RPBE//rev-vdW-DF2 gives MoCl5 adsorbed on Mo(321) precovered with 5.4 Si per nm² (1.11 nm² cell) (remark: the same calculation in rev-vdW-DF2 missed its lab check on clean surfaces; an adsorbed state may be short-lived; it may split as it lands; the clean surface was searched harder than the layer) a ΔΔE_ads vs. clean surface (positive = weaker binding) of 2.37 eV.
RPBE//rev-vdW-DF2 gives atomic oxygen on Ir(111) at a preadsorbed hfac coverage of 1.9 nm⁻² (1.61 nm² cell, hfac: hexafluoroacetylacetonate) (remark: the same calculation in rev-vdW-DF2 missed its lab check on clean surfaces; the clean surface's cell may differ in width) a ΔΔE_ads vs. clean surface (positive = weaker binding) of 0.19 eV.
RPBE//rev-vdW-DF2 predicts that Rh(CH2CHCHCH2)Cp adsorbed on Rh(211) precovered with 7.3 CO per nm² (simulation cell of 1.78 nm² in the surface plane) (remark: the same calculation in rev-vdW-DF2 missed its lab check on clean surfaces; it binds differently on the clean surface) has a ΔΔE_ads vs. clean surface (positive = weaker binding) of 1.28 eV.